First-principles data

[r2SCAN] triclinic Mg3RuO5 (space group P-1): E_form = -2.33 eV atom⁻¹